Simulation summary

At the PW91 level, rhombohedral ZrTiN$_2$ [R-3m] shows a N(E) within ~0.4 eV of E$_F$ of 0.414 states/eV per atom.
At the GGA-PBE level, a neutral N vacancy in hexagonal tantalum nitride [P-6m2] ((0001) biaxial strain ε = -2.4%, 36-atom cell, N-rich limit) (remark: doubtful: it includes the strain energy of another functional's geometry) shows a defect formation energy of 4.85 eV.